Simulation summary

Calculations on Al1 Ga3 (#139) (at 4 GPa) with DFT-LDA yield a density of states within about 0.2 eV of the Fermi level of 0.384 states/eV per atom and a mean Fermi velocity of 14.79 10⁵ m/s. Calculations on LaSi2TaO8 (I-4m2) (at 5 GPa) with GGA-PBEsol yield a lowest optical phonon at the zone centre (negative if imaginary) of 49.74 cm⁻¹. With PET-OMat-S (machine-learned potential), we obtain for Co1 Ni2 (#164) (shear strain of +2.25% between the [1-100] and [0001] directions) an energy relative to the unstrained cell of 1.364 meV/atom and a shear stress of 1.780 GPa. With GGA-PBEsol, we obtain for B3 In3 N8 Sc2 (#6) a volume of 11 Å³/atom.